Calculated properties

Formula, Case, Theory, Remark, Result
amorphous HfO2 with 6.7 OH per 100 Å² of surface, "inhibitor layer of (dimethylamino)trimethylsilane (bound by SiMe3(NMe2) + H* → SiC3H9* + C2H7N), cell footprint 1.19 nm²", HSE06-D3(BJ)//r2SCAN+rVV10, r2SCAN+rVV10 missed its lab check on layers' densities and losses; one patch of a glass that a learned potential made; sensitive to the site, "saturation coverage, until sites run out or further molecules gain over 0.5 eV less than the first 2.5 molecules per nm²"
amorphous Al2O3 with 7.2 OH per 100 Å² of surface, "inhibitor layer of butanoic acid (bound by nPrCOOH + OH* → C4H7O2* + H2O), cell footprint 1.11 nm²", optB88-vdW//r2SCAN+rVV10, r2SCAN+rVV10 missed its lab check on layers' densities and losses; one patch of a glass that a learned potential made; the slab has a lower form, "saturation coverage, until sites run out or further molecules gain over 1.0 eV less than the first 4.5 molecules per nm²"
bare Mo(110), "inhibitor layer of butyl(dimethylamino)dimethylsilane (bound by SiMe2(nBu)(NMe2) → SiC8H20N* + ½ H2), 1.54 nm² cell", rev-vdW-DF2//r2SCAN+rVV10, r2SCAN+rVV10 missed its lab check on layers' densities and losses, "saturation coverage, until sites run out or further molecules gain over 1.3 eV less than the first 2.0 molecules per nm²"
"TiN (100), bare", "inhibitor layer of imidazole (bound by imidazole → C3H3N2* + ½ H2), cell footprint 1.78 nm²", optB88-vdW//r2SCAN+rVV10, r2SCAN+rVV10 missed its lab check on layers' densities and losses, "saturation coverage, until sites run out or further molecules gain over 0.6 eV less than the first 3.9 molecules per nm²"
bare Cu(111), "inhibitor layer of p-toluidine (bound by toluidine → C7H8N* + ½ H2), 1.48 nm² cell", rev-vdW-DF2//r2SCAN+rVV10, r2SCAN+rVV10 missed its lab check on layers' densities and losses, "saturation coverage, until sites run out or further molecules gain over 0.5 eV less than the first 4.7 molecules per nm²"
amorphous Ta2O5 with 4.7 OH per 100 Å² of surface, "inhibitor layer of butylphosphonic acid (bound by BuPO3H2 + OH* → PC4H10O3* + H2O), cell footprint 1.27 nm²", rev-vdW-DF2//r2SCAN+rVV10, r2SCAN+rVV10 missed its lab check on layers' densities and losses; one patch of a glass that a learned potential made; sensitive to the site; the slab has a lower form, "saturation coverage, until sites run out or further molecules gain over 1.2 eV less than the first 4.7 molecules per nm²"
bare W(110), "inhibitor layer of butanal (bound by butanal → C4H7O* + ½ H2), 1.48 nm² cell", r2SCAN+rVV10, this method missed its lab check on layers' densities and losses, "saturation coverage, until sites run out or further molecules gain over 2.0 eV less than the first 4.0 molecules per nm²"
pristine Ru(0001), "inhibitor layer of benzotriazole (bound by benzotriazole → C6H5N3*), cell footprint 1.57 nm²", r2SCAN+rVV10, this method missed its lab check on layers' densities and losses, "saturation coverage, until sites run out or further molecules gain over 2.1 eV less than the first 1.9 molecules per nm²"
amorphous SiO2 with 4.1 OH per 100 Å² of surface, "inhibitor layer of 1-hexene (bound by BuCHCH2 + H* → C6H13*), cell footprint 1.45 nm²", HSE06-D3(BJ)//r2SCAN+rVV10, r2SCAN+rVV10 missed its lab check on layers' densities and losses; one patch of a glass that a learned potential made; the slab has a lower form; this layer may not form, "saturation coverage, until sites run out or further molecules gain over 0.6 eV less than the first 3.4 molecules per nm²"
amorphous Si3N4 with 4.3 NH2 and 4.3 NH per nm², "inhibitor layer of ethanethiol (bound by EtSH + NH2* → C2H5S* + NH3), 1.16 nm² cell", rev-vdW-DF2//r2SCAN+rVV10, r2SCAN+rVV10 missed its lab check on layers' densities and losses; one patch of a glass that a learned potential made; the slab has a lower form; this layer may not form, "saturation coverage, until sites run out or further molecules gain over 0.6 eV less than the first 3.4 molecules per nm²"